Computed values

Task: estimate the DD-PBE0 on HSE06 geometries result for hydrogen at an interstitial site neighboring silicon incorporated on the aluminum sublattice (H_{i}–Si_{Al}) in alpha-Al2O3 (charge +1, spin 1/2, about C1 symmetry, nucleus: Si with 6 O at 1.76 to 1.88 Å, part of the defect, 3.61 Å from the atom with the most spin) (remark: this charge is never the stable one; the isotropic part lacks core polarization).
Answer: Si-29 contact hyperfine constant -7.96 MHz and ²⁹Si anisotropic hyperfine parameter b (with A∥ = a + 2b) -0.71 MHz

Task: estimate the r2SCAN on HSE06 geometries result for a carbon vacancy defect neighboring nitrogen incorporated on the carbon sublattice (VC–NC) in 4H-SiC (4H polytype, charge 0, spin 1/2, on the hexagonal site of C and the quasi-cubic site of C, about Cs symmetry, nucleus: Si with 4 C at 1.88 to 1.91 Å, 3.11 Å from the atom with the most spin, mean of 2 alike) (remark: the isotropic part lacks core polarization).
Answer: Si-29 contact hyperfine constant -10.7 MHz and ²⁹Si anisotropic hyperfine parameter b (with A∥ = a + 2b) -0.93 MHz

Task: estimate the HSE result for interstitial Ta in diamond cubic Si (Fd-3m) (charge +1, spin 1, about C3v symmetry, nucleus: Si with 4 Si at 2.33 to 2.46 Å and 1 Ta at 2.44 Å, 2.44 Å from the atom with the most spin) (remark: the ground state is unsure; sensitive to the k-mesh; the isotropic part lacks core polarization).
Answer: Si-29 contact hyperfine constant 10.2 MHz and ²⁹Si anisotropic hyperfine parameter b (with A∥ = a + 2b) -0.06 MHz

Task: estimate the HSE result for a nitrogen vacancy defect neighboring titanium incorporated on the silicon sublattice (VN–TiSi) in beta-Si3N4 (P6_3/m) (charge 0, spin 1/2, on the N site with 3 Si at a mean 1.73 Å, about Cs symmetry, nucleus: Si with 3 N at 1.73 to 1.77 Å, 2.66 Å from the atom with the most spin) (remark: the isotropic part lacks core polarization).
Answer: Si-29 contact hyperfine constant -115 MHz and ²⁹Si anisotropic hyperfine parameter b (with A∥ = a + 2b) -11.5 MHz